DFT results

With PET-OMat-S (machine-learned potential), we obtain for Sr2RhAl [R3m] a shear modulus (Hill average) of 13.29 GPa, a Young's modulus (Hill average) of 34.90 GPa, an elastic constant C11 of 64.68 GPa, an elastic constant C12 of 35.44 GPa, an elastic constant C13 of 11.72 GPa and an elastic constant C33 of 45.96 GPa.